DFT-PBEsol predicts that a substitutional gallium impurity at the zinc site (Ga$_{Zn}$) (site 1 of 2) in La$_{4}$Zn$_{3}$Si$_{5}$ (space group P-6m2) (substituted fraction x = 1/9) has a density of states within about 0.4 eV of the Fermi energy of 0.444 states/eV per atom.
DFT-HSE06 predicts that a neutral W vacancy in TaW2Mo5 (space group I4/mmm) (32-atom cell) has a density of states within about 0.4 eV of the Fermi energy of 0.474 states/eV per atom.
DFT-r2SCAN predicts that Sc$_{4}$AlAs$_{3}$Se$_{3}$ (space group Pmm2) has a Debye temperature from elastic constants of 176.0 K.
PET-MAD-S 1.6 (machine-learned potential) gives Ga substituting for Sn in CaZnSn (space group F-43m) (1 in 8) an energy of substitution of 0.86 eV.
DFT-r2SCAN predicts that a (110)-oriented Al$_{2}$SiSe surface (space group I-42d) (6.0 Å thick film) has a workfunction of 5.08 eV.
DFT-r2SCAN predicts that a (10-10)-oriented SrScPt$_{2}$Ga$_{2}$ surface (space group P-3m1) (11.4 Å thick film) has a surface energy per unit area of 1.47 J/m2.
DFT-PBEsol predicts that SrCuZn$_{3}$ (space group Cmcm) has a compression modulus of 60 GPa.
DFT-PBEsol gives a film with its surfaces parallel to the (110) planes of LaPt (~13 Å thick) an a-axis length of 4.188 Å, a b of 5.923 Å, a ⟨d$_{NN}$⟩ of 2.876 Å and a separation of the outermost nuclei along the surface normal of 10.51 Å.